| Formula | Symmetry | Theory | Density of states N(E) averaged over approximately E_F ± 0.2 eV [states/eV per atom] |
|---|---|---|---|
| W3SiC4 | P-43m, no. 215 | PBE+SOC | 0.482 |